Calculated properties

Within r²SCAN+rVV10, the ligand transfer F* + Hhfac → hfac* + HF, which hands hfac to a top Hf atom (originally bonded to 6 F) on HfF$_{4}$ in the amorphous phase (1.39 nm² cell) (remark: one site of one small amorphous model; the saddle may be that of another motion) is found to have a Bader charge of the reacting F atom at the transition state of -0.73 e, a Bader charge of the reacting Hf atom at the transition state of 2.89 e and a Bader charge of the reacting H atom at the transition state of 0.76 e.